r2SCAN+rVV10 run on ScF₃(100) at its fivefold site, ligand transfer F* + TiCl4 → Cl* + TiFCl3, which hands Cl to a top Sc atom (originally bonded to 5 F; already with 1 Cl in place of as many F), periodic surface cell, 1.62 nm² in area (remark: other bonds change too; the saddle covers only part of the step) finished: Cl-Sc separation at the saddle point (bond formed in the reaction) = 2.93 angstrom, Ti-F separation at the saddle point (bond formed in the reaction) = 2.02 angstrom, interatomic Ti-Cl distance in the activated complex (bond cleaved by the reaction) = 2.27 angstrom, interatomic F-Sc distance in the activated complex (bond cleaved by the reaction) = 1.98 angstrom, lower bound on the imaginary frequency of the first-order saddle point = 53 cm⁻¹